When an extra K atom in amorphous LaAlO3 (charge +1, mean over cells' lowest sites) is calculated with r2SCAN meta-GGA (remark: this method missed its lab check; a learned potential made the glass), the distance from K to its nearest atom is 2.59 Å.